* CrCl2F4 (space group C2/m): r2SCAN+rVV10 plasma frequency 2.09 eV, rms Fermi velocity 2.37 ×10⁵ m/s, resistivity times mean free path 40.5 ×10⁻¹⁶ Ω m², lowest plasma frequency 0.11 eV, highest plasma frequency 3.52 eV, resistivity times mean free path along best axis 16.8 ×10⁻¹⁶ Ω m²
* K2NaMnF6 (space group I4/mmm, No. 139): r2SCAN+U mean Bader basin volume (K) 19.0 Å³, mean Bader basin volume (Na) 7.3 Å³, mean Bader basin volume (Mn) 7.3 Å³, mean Bader basin volume (F) 15.0 Å³